crystal  symmetry  expt.  method  result
titanium disulfide  I-42d, #122  TiS2 (CdI2 type, P-3m1): density 3.242 g/cm³ (single crystal, measured density)  PBEsol  ρ 2.574 g/cm3; mean nearest-neighbour (NN) spacing 2.260 Å; lattice parameter a 5.387 Å; c 9.956 Å; mean bond length between the Ti site and its 4 nearest neighbours 2.260 Å
Pb2SeTe  P3m1, #156  -  PBE  ρ 6.297 g/cm3; mean nearest-neighbour (NN) spacing 3.024 Å; lattice parameter a 5.368 Å; c 6.561 Å; mean bond length between the Pb site and its 4 nearest neighbours 3.094 Å
CdHg2S3  C222, #21  -  LDA  ρ 6.868 g/cm3; mean nearest-neighbour (NN) spacing 2.510 Å; lattice parameter a 5.817 Å; lattice parameter b 17.45 Å; c 5.811 Å; mean bond length between the S site and its 4 nearest neighbours 2.518 Å
Ga6ScInN8  R-3m  -  PBE  ρ 6.889 g/cm3; mean nearest-neighbour (NN) spacing 2.167 Å; lattice parameter a 3.091 Å; c 60.30 Å; mean bond length between the Ga site and its 6 nearest neighbours 2.160 Å
LaInSb  I41md  -  PBE  ρ 6.574 g/cm3; mean nearest-neighbour (NN) spacing 3.065 Å; lattice parameter a 4.349 Å; c 20.06 Å; mean bond length between the Sb site and its 7 nearest neighbours 3.175 Å
InGa2P3  P6_3mc, #186  -  PBE  ρ 4.236 g/cm3; mean nearest-neighbour (NN) spacing 2.416 Å; lattice parameter a 3.987 Å; c 19.77 Å; mean bond length between the P site and its 4 nearest neighbours 2.453 Å
Pb2NbSnO6  Pmm2  -  PBEsol  ρ 8.671 g/cm3; mean nearest-neighbour (NN) spacing 2.106 Å; lattice parameter a 4.092 Å; lattice parameter b 8.178 Å; c 4.132 Å; mean bond length between the Nb site and its 5 nearest neighbours 2.000 Å
ZnIn  C2/m, #12  -  PBEsol  ρ 7.447 g/cm3; mean nearest-neighbour (NN) spacing 2.843 Å; lattice parameter a 5.812 Å; lattice parameter b 3.299 Å; c 4.631 Å; conventional unit cell angle β 115.2 deg